DFT results

At the HSE12 level, the (010) surface of MgZn2SSe2 [Imm2] (10.0 Å film) shows an E<sub>vac</sub> − E<sub>VBM</sub> of 6.70 eV.
At the GGA-PBEsol level, a substitutional Ba impurity at the Cs site in CsFeF<sub>4</sub> [Pbcm] (1 in 4) (remark: not the ground state) shows an a of 6.254 Å, a b-axis lattice constant of 7.833 Å, a lattice constant c of 7.850 Å, an average of the 11 shortest interatomic distances from the doping site of 3.015 Å and a change in average atomic volume of -3.207 %.